With ωB97M-V//ωB97X-D3(BJ), we obtain for the gas-phase dissociation InO2⁻ → InO⁻ + O (remark: not checked against measurements) a fragmentation energy at 0 K of 3.68 eV.

With ωB97M-V//ωB97X-D3(BJ), we obtain for the gas-phase dissociation CI2⁺ → CI⁺ + I (remark: not checked against measurements) a fragmentation energy at 0 K of 2.36 eV.

Calculations on the gas-phase dissociation ZrCl4(C2H4)⁺ (in loosely held pieces) → ZrCl3(C2H4) + Cl⁺ with ωB97M-V//ωB97X-D3(BJ) (remark: not checked against measurements; DFT may falsely share the charge between the ion's pieces) yield a fragmentation energy at 0 K of 7.26 eV.

With ωB97M-V//ωB97X-D3(BJ), we obtain for the gas-phase dissociation C2H6⁺ → CH3⁺ + CH3 (parent molecule: ethane) (remark: not checked against measurements) a fragmentation energy at 0 K of 2.27 eV.

Calculations on the dissociation of SnF3⁻ into SnF2⁻ and F in the gas phase with ωB97M-V//ωB97X-D3(BJ) (remark: not checked against measurements) yield a fragmentation energy at 0 K of 5.64 eV.

With ωB97M-V//ωB97X-D3(BJ), we obtain for the gas-phase dissociation Ti(NMe2)(OH)⁺ → Ti(OH) + NMe2⁺ (remark: not checked against measurements; unsure, as CCSD(T) disagrees; a ground state's spin is unsure; the ion is taken intact, though it has a lower isomer) a fragmentation energy at 0 K of 6.24 eV.

With ωB97M-V//ωB97X-D3(BJ), we obtain for cleavage of free TaCl3(NH2)⁺ into TaCl3 and NH2 with the charge remaining on TaCl3 (remark: not checked against measurements) a fragmentation energy at 0 K of 4.90 eV.

With ωB97M-V//ωB97X-D3(BJ), we obtain for gas-phase NH2 elimination from GaF2(NH2)⁻ yielding GaF2⁻ (remark: not checked against measurements) a fragmentation energy at 0 K of 1.72 eV.

Calculations on the gas-phase dissociation Zr(OMe)4(NH3)⁺ → Zr(OMe)3(NH3) + OCH3⁺ (rearranged) with ωB97M-V//ωB97X-D3(BJ) (remark: not checked against measurements) yield a fragmentation energy at 0 K of 3.89 eV.

With ωB97M-V//ωB97X-D3(BJ), we obtain for the gas-phase dissociation TiF4(AsH3)⁺ (in loosely held pieces) → TiF4 + AsH3⁺ (remark: not checked against measurements) a fragmentation energy at 0 K of 0.34 eV.

Calculations on the gas-phase dissociation SnCl(NMe2)⁺ → SnCl⁺ + NMe2 with ωB97M-V//ωB97X-D3(BJ) (remark: not checked against measurements; a structure keeps a stray imaginary mode) yield a fragmentation energy at 0 K of 2.03 eV.

Calculations on the gas-phase fragmentation of the loose ion–neutral complex SiCl2(AsH3)⁻ to Cl⁻ + SiCl(AsH3) with ωB97M-V//ωB97X-D3(BJ) (remark: not checked against measurements) yield a fragmentation energy at 0 K of 1.84 eV.

Calculations on the gas-phase dissociation TiCl2(OMe)2⁺ → TiCl2(OMe) + OCH3⁺ (rearranged) with ωB97M-V//ωB97X-D3(BJ) (remark: not checked against measurements) yield a fragmentation energy at 0 K of 0.98 eV.

Calculations on the OH⁻ + GaF fragmentation channel of gas-phase GaF(OH)⁻ with ωB97M-V//ωB97X-D3(BJ) (remark: not checked against measurements) yield a fragmentation energy at 0 K of 2.63 eV.

Calculations on the CF3⁻ + CF2CFO fragmentation channel of gas-phase C2F5COF⁻ (parent molecule: pentafluoropropionyl fluoride) with ωB97M-V//ωB97X-D3(BJ) (remark: not checked against measurements) yield a fragmentation energy at 0 K of 2.43 eV.

Calculations on the gas-phase dissociation TiCl2(NEtMe)⁺ (rearranged) → TiCl(NEtMe)⁺ + Cl with ωB97M-V//ωB97X-D3(BJ) (remark: not checked against measurements) yield a fragmentation energy at 0 K of 3.65 eV.

With ωB97M-V//ωB97X-D3(BJ), we obtain for the gas-phase fragmentation reaction [AlH2(NH3)]⁺ → [NH3]⁺ + AlH2 (remark: not checked against measurements) a fragmentation energy at 0 K of 5.67 eV.

Calculations on the formation of H⁺ and LuH2 by cleavage of the rearranged molecular ion LuH3⁺ in the gas phase with ωB97M-V//ωB97X-D3(BJ) (remark: not checked against measurements) yield a fragmentation energy at 0 K of 8.85 eV.

Calculations on the gas-phase dissociation iPr⁺ → CMe2⁺ + H (parent molecule: isopropyl radical) with ωB97M-V//ωB97X-D3(BJ) (remark: not checked against measurements) yield a fragmentation energy at 0 K of 4.60 eV.

Calculations on the gas-phase dissociation PMe2(NCO)⁺ → PMe(NCO) + CH3⁺ with ωB97M-V//ωB97X-D3(BJ) (remark: not checked against measurements) yield a fragmentation energy at 0 K of 4.59 eV.

Calculations on the gas-phase fragmentation reaction [Co(SiCl3)(CO)2]⁺ → [CO]⁺ + Co(SiCl3)(CO) with ωB97M-V//ωB97X-D3(BJ) (remark: not checked against measurements) yield a fragmentation energy at 0 K of 7.82 eV.

Calculations on gas-phase elimination of an atomic fluorine anion from CuF(OH)⁻ to leave Cu(OH) with ωB97M-V//ωB97X-D3(BJ) (remark: not checked against measurements; the double hybrid and the other functionals disagree) yield a fragmentation energy at 0 K of 3.49 eV.

Calculations on the gas-phase dissociation SiMe(NCO)⁻ → Si(NCO) + CH3⁻ with ωB97M-V//ωB97X-D3(BJ) (remark: not checked against measurements) yield a fragmentation energy at 0 K of 3.88 eV.

Calculations on the gas-phase dissociation GaH(NEtMe)⁺ → GaH + NEtMe⁺ (rearranged) with ωB97M-V//ωB97X-D3(BJ) (remark: not checked against measurements) yield a fragmentation energy at 0 K of 0.45 eV.